1. KAsF6 [R-3], +3% uniaxial strain along [0001]: DD-PBE0 calculated lowest direct band-gap energy E_dir 12.44 eV